Computed values

Q: What does GGA-PBEsol give for BeMg₃Se₄ [#121]?
A: The wavenumber of the lowest-lying optical phonon at the Brillouin zone centre (negative if imaginary) is 80.89 cm⁻¹, the direction-averaged optical dielectric constant is 5.160, the static refractive index n(0) averaged over directions is 2.271 and the birefringence (ne − no) is -0.007.

Q: What does PBEsol+DMFT give for ordered Hf₀.₅Zr₀.₅Mo [#225]?
A: The max. long-lived d moment (PM state) is 0.295 μB, the largest instantaneous d-shell magnetic moment is 1.810 μB and the m*/m_band is 1.138.

Task: estimate the TASK result for Sr₂CdBi₂ [#36].
Answer: computed Eg 0.94 eV

Task: estimate the PET-MAD-S 1.6 (machine-learned potential) result for FeB-type ZrSi.
Answer: formation energy -1.00 eV per atom
When ZrSi (Pnma) is measured, the formation enthalpy is -37 kcal/mol, or -0.802 eV/atom (FeB type, 298 K).